Within DFT-r2SCAN, Hg5 Mg1 Te6 [P3m1] (uniaxial strain ε = +1.5% along [112̄0]) is found to have a mean ε_trans of -0.530 %.
Au1 C1 Mn1 Sc2 [P4/mmm] was studied in DFT (LDA) (remark: not the ground state; doubtful), where its E_f equals -0.58 eV per atom.
Experimentally, unstrained SrRuO3 (GdFeO3-type orthorhombic perovskite, Pnma) has a saturation moment per atom of 0.32 μB (approximate). SrRuO3 [Imma] (-1% biaxial strain in the (010) plane) was studied in DFT-PBEsol, where its net spin moment equals 0.34 μB per atom.
Co5 Ni1 Ru4 [P6̄m2] was studied in MS-B86bl (remark: doubtful: it includes the strain energy of another functional's geometry), where its E_f equals 0.12 eV per atom.